Calculated properties

formula; case; theory; remark; Bader charge of the O atom (in the second atomic layer) [e]; Bader charge of the O atom (in the fourth atomic layer) [e]; Bader charge of the O atom (in the sixth atomic layer) [e]
Ga-adatom-stabilized clean GaN(0001)-(2×2) surface; neutral O atom on N's site, 1.05 nm² supercell; r2SCAN+rVV10; the polar slab has an unscreened field; -1.35; -1.35; -1.35